DFT results

formula	space group	case	theory	calculated band gap [eV]
NaHSe	P2_1/m, no. 11	shear strain of +2.25% between the [001] and [010] directions	HISS	3.99